Calculated properties

Crystal; Space group; Functional; Result
trigonal ordered CdPbS₀.₅Se₁.₅; P3m1; DFT-PBEsol; ΔEf -0.4 eV/atom
NbS2IBr; P-1; optB86b-vdW; calculated minimum vertical band gap 1.379 eV